According to r²SCAN+rVV10, the ligand transfer F* + BCl3 → Cl* + BFCl2, which hands Cl to a top Zn atom (originally bonded to 4 F and 1 O; already with 1 Cl in place of as many F) on fluorine-passivated wurtzite ZnO(10-10) with 11.9 fluorine atoms per nm² (surface unit cell of 1.34 nm²) (remark: the surface is metastable, as it has a lower form) has a d(Cl–Zn) of the new bond in the product of 2.31 angstrom.